Computed values

CdZn2OTe2 in Cm | MACE-MPA-0 (machine-learned potential) | mean atomic volume: 23.9 A^3/atom